crystal & symmetry & method & result \\
\hline
La4CuN2 & #63 & r2SCAN & average Bader volume per La atom 24.6 Å^3; average Bader volume per Cu atom 29.5 Å^3; average Bader volume per N atom 16.8 Å^3 \\
Sr3SnBr4F4 & #99 & r2SCAN & average Bader volume per Sr atom 17.3 Å^3; average Bader volume per Sn atom 20.3 Å^3; average Bader volume per Br atom 34.2 Å^3; average Bader volume per F atom 13.6 Å^3 \\
Ba2GeSi & #38 & r2SCAN & average Bader volume per Ba atom 31.1 Å^3; average Bader volume per Ge atom 33.9 Å^3; average Bader volume per Si atom 33.3 Å^3 \\
C6H12CuN4OS2 & #9 & r²SCAN+rVV10 & average Bader volume per Cu atom 10.5 Å^3; average Bader volume per C atom 8.9 Å^3; average Bader volume per O atom 16.3 Å^3; average Bader volume per N atom 15.3 Å^3; average Bader volume per H atom 5.6 Å^3; average Bader volume per S atom 31.3 Å^3 \\
VMo2Cr & #225 & r2SCAN & average Bader volume per V atom 10.4 Å^3; average Bader volume per Mo atom 16.7 Å^3; average Bader volume per Cr atom 11.7 Å^3 \\
SrMgNiGa & #160 & r2SCAN & average Bader volume per Sr atom 23.0 Å^3; average Bader volume per Mg atom 13.8 Å^3; average Bader volume per Ni atom 28.8 Å^3; average Bader volume per Ga atom 27.4 Å^3 \\
LiPb2BiSe4 & #10 & r²SCAN+rVV10 & average Bader volume per Li atom 4.2 Å^3; average Bader volume per Pb atom 25.1 Å^3; average Bader volume per Bi atom 23.7 Å^3; average Bader volume per Se atom 33.3 Å^3 \\
Tl2MgGeSe4 & I-42m & r²SCAN+rVV10 & average Bader volume per Tl atom 27.3 Å^3; average Bader volume per Mg atom 6.9 Å^3; average Bader volume per Ge atom 15.3 Å^3; average Bader volume per Se atom 33.8 Å^3 \\